{"compound": "ordered RbCl0.8I0.2", "space_group": "P4/mmm, No. 123", "system": "pressure: 1.5 GPa", "method": "DFT (PBE)", "lowest zone-centre optic mode frequency (negative when imaginary) [cm⁻¹]": -43.78}
{"compound": "Ti2TaNi3Ge3", "space_group": "Amm2, No. 38", "method": "PET-OMat-S (machine-learned potential)", "lowest zone-centre optic mode frequency (negative when imaginary) [cm⁻¹]": 80.49}